First-principles data

| crystal | system | method | remark | quadrupole coupling C_Q of ⁷¹Ga [MHz] | field-gradient asymmetry η |
|---|---|---|---|---|---|
| amorphous InGaZnO4 of low density (4.75 g/cm³) | Ga atom (bonded to 4 O at 1.81 to 1.90 Å), defect-free, quenched sample 7 | r2SCAN meta-GGA | such values missed their lab check; a learned potential made the glass | 26.7 | 0.40 |